Computed values

C15 CaAl2 (Fd-3m) (+3% biaxial strain in the (001) plane, other dimensions held) was studied in WC, where its calculated band gap equals 0.00 eV.